DFT results

Formula	Symmetry	System	Functional	Remark	Result
Ta-W-Re compound TaW2Re4	I4mm	-	r2SCAN meta-GGA	-	calculated band-gap energy 0.00 eV
Pt2CuZn	P4/mmm	neutral Pt vacancy, 32-atom cell	OFR2	-	electronic DOS in a window of about ±0.4 eV centered on the Fermi energy 0.555 states/eV per atom
AgNCO	R-3	Co atom occupying an Ag lattice site (CoAg), 16.7% Co substitution	vdW-DF2	-	total magnetic moment per cell 2 μB; maximum local spin moment 1.871 μB
(010) HPbOI surface	Pnma	d_slab = 10.4 Å	r2SCAN meta-GGA	-	surface energy 0.27 J/m^2
LaAgCuZn3	P-6m2	neutral Cu vacancy, 36-atom cell	r2SCAN+SOC	-	electronic DOS in a window of about ±0.4 eV centered on the Fermi energy 0.487 states/eV per atom
MgVPd14	P4/mmm	Cu substituting for Pd (site 1 of 5), 1 in 28	DFT (PBEsol)	doubtful	total magnetic moment per cell 1.427 μB
TaVSi	Pnma	(001) surface, 11.8 Å film	HSE12s	doubtful: it includes the strain energy of another functional's geometry	surface energy 3.24 J/m^2
stannite-type Cu2CdSnSe4	-	Te atom occupying a Se lattice site (TeSe), on 1 of 16 sublattice sites	DFT (PBEsol)	-	substitution energy 0.44 eV
Ba-Mg-Y compound Ba4Mg5Y	P4/mmm	-	DFT (PBEsol)	-	electronic DOS in a window of about ±0.2 eV centered on the Fermi energy 0.873 states/eV per atom; Hill-averaged shear modulus G_H 12.63 GPa; Young's modulus (Voigt–Reuss–Hill average) 31.58 GPa; c11 27.27 GPa; c12 17.31 GPa; c13 17.63 GPa
CrP	P-6m2	-	DFT-LDA	-	electronic DOS in a window of about ±0.4 eV centered on the Fermi energy 0.552 states/eV per atom
BaSr3SnS5 (barium strontium tin sulfide)	Cm	-	r2SCAN meta-GGA	doubtful	hole effective mass (harmonic mean over directions) 0.401 m0
Ti-Rh-Pt compound Ti3Rh2Pt2	C2/m	Zn atom occupying a Pt lattice site (ZnPt), on 1 of 8 sublattice sites	r2SCAN meta-GGA	-	substitution energy 1.13 eV